DFT results

SevenNet-l3i5 (machine-learned potential) gives rock-salt LaAs [Fm-3m] (+3% biaxial strain in the (001) plane) (remark: without LO-TO splitting) a top optical phonon of 116 cm-1. rev-vdW-DF2 gives CdGeSb2Te5 [P3m1] (-2% biaxial strain in the (0001) plane) an energy relative to the unstrained cell of 5.469 meV/atom and a mean in-plane stress, positive in tension of -1.472 GPa. DFT-r2SCAN predicts that B1 rubidium chloride (at 1.5 GPa) has a lattice constant a of 6.451 Å, a density of 2.991 g/cm³, a mean distance to the nearest neighbour of 3.226 Å, a shortest distance from Cl to its first shell of neighbours of 3.226 Å, a longest distance from Cl to its first shell of neighbours of 3.226 Å and a change in volume of -7.074 %. Measurements on RbCl (cubic, Fm-3m) at ambient pressure find a density of 2.76 g/cm³ (298 K). Measurements on RbCl (rock-salt, Fm-3m) at ambient pressure find a = 6.58 Å (298 K). DFT-PBE predicts that Ba2ZrTiO6 [P4/mmm] (-2.4% biaxial strain in the (110) plane) has a strain normal to the (110) plane of 1.653 %. SevenNet-l3i5 (machine-learned potential) gives Gd2MnFeSi2 [P-4m2] a volume of 18.3 Å³/atom. DFT-PBE predicts that Cu2AuAg [Pmm2] has a calculated band gap of 0.00 eV. DFT-PBEsol gives HfMoN2 [P-3m1] (+2% biaxial strain in the (0001) plane, other dimensions held) a calculated band gap of 0.00 eV. PET-MAD-S 1.6 (machine-learned potential) gives ZrN [P63/mmc] (-1.5% biaxial strain in the (11-20) plane) a lowest optical phonon at the zone centre (negative if imaginary) of 175.4 cm⁻¹. r²SCAN+rVV10 gives SiGe2C [P3m1] a density of 4.732 g/cm³, a mean distance to the nearest neighbour of 2.047 Å, a lattice constant a of 3.086 Å, a lattice constant c of 7.885 Å and a mean distance from the Si site to its first shell of neighbours of 1.843 Å. MACE-MPA-0 (machine-learned potential) gives AsNbO4 [Cmmm] (remark: without LO-TO splitting) a top optical phonon of 585 cm-1. DFT-PBE gives molybdenum monocarbide [P6_3/mmc] (at 10 GPa) a density of 8.792 g/cm³, a mean distance to the nearest neighbour of 2.186 Å and a mean distance from the C site to its 6 nearest neighbours of 2.186 Å. Measurements on MoC (γ, hexagonal, P-6m2) at ambient pressure find a density of 8.7 g/cm³. DFT-PBEsol predicts that L10 PtPd [P4/mmm] (-1.5% biaxial strain in the (001) plane) has a volume of 14.6 Å³/atom. DFT (LDA) gives ordered Sn0.5Ge0.5S0.25Se0.75 [Pm] (remark: doubtful: it includes the strain energy of another functional's geometry) an energy of formation of -0.33 eV/atom. DFT-r2SCAN predicts that NbTiN2 [P4/mmm] has a density of states within about 0.2 eV of the Fermi level of 0.470 states/eV per atom, a mean Fermi velocity of 7.773 10⁵ m/s, a shear modulus (Hill average) of 163.5 GPa, a Young's modulus (Hill average) of 417.0 GPa, an elastic constant C11 of 510.2 GPa and an elastic constant C12 of 259.6 GPa. MACE-MPA-0 (machine-learned potential) gives Sc2PCl3 [P4/mmm] (remark: without LO-TO splitting) a top optical phonon of 251 cm-1. DFT-PBEsol gives ordered Sc0.25In0.5Al0.25N [P-42m] (remark: doubtful: it includes the strain energy of another functional's geometry) an energy of formation of -0.77 eV/atom. DFT-PBEsol gives Na2CaOF2 [P4/mmm] (remark: without LO-TO splitting) a top optical phonon of 399 cm-1. DFT (LDA) gives Mg3SeTe2 [I-4m2] (remark: without LO-TO splitting) a top optical phonon of 306 cm-1. DFT-PBEsol predicts that Li2NiAlO4 [C2/m] (-0.75% biaxial strain in the (001) plane) has a volume of 8.1 Å³/atom. DFT-r2SCAN gives AgThCuS3 [Cmcm] (on the lattice of KThCuS3) (remark: without LO-TO splitting) a top optical phonon of 310 cm-1. MACE-MPA-0 (machine-learned potential) gives K2MnPI [Ima2] (remark: not the ground state) an energy of formation of -0.57 eV/atom. DFT-PBE gives WMo3N4 [P-6m2] (+3% biaxial strain in the (0001) plane) a density of states within about 0.2 eV of the Fermi level of 0.417 states/eV per atom, an energy relative to the unstrained cell of 37.03 meV/atom and a mean in-plane stress, positive in tension of 18.44 GPa. DFT-PBE predicts that ruthenium aluminide [P-6m2] (remark: without LO-TO splitting) has a top optical phonon of 377 cm-1. WC predicts that antiperovskite La3InN [Pm-3m] (+2.4% biaxial strain in the (001) plane) has a calculated band gap of 0.00 eV. DFT-PBE predicts that ErCr6Si6 [Cmcm] has a lattice constant a of 8.099 Å, a lattice constant b of 17.18 Å and a lattice constant c of 4.974 Å. DFT (LDA) predicts that YAl3O6 [R3] (on the lattice of InAl3O6) has a calculated band gap of 5.25 eV. DFT-r2SCAN predicts that CsAuSe [Cmcm] (+2.25% biaxial strain in the (001) plane, other dimensions held) has a mean electron mass of 0.39 m_e. DFT-PBE gives NbW [I4_1/amd] (-1% biaxial strain in the (110) plane) a volume of 16.8 Å³/atom. MACE-MPA-0+D3(BJ) (machine-learned potential) gives MgHg2BeS4 [P3m1] a lowest optical phonon at the zone centre (negative if imaginary) of 12.21 cm⁻¹. DFT-PBE predicts that CaAl2HfO6 [Imm2] (on the lattice of SrAl2HfO6) has a mean distance to the nearest neighbour of 1.971 Å and a mean distance from the Ca site to its 5 nearest neighbours of 2.393 Å. r²SCAN+D3(BJ) predicts that In2TeP [Imma] (at 6 GPa) has a volume of 23.4 Å³/atom. DFT-PBEsol gives Sc2GaN3 [I4/mmm] (remark: without LO-TO splitting) a top optical phonon of 647 cm-1.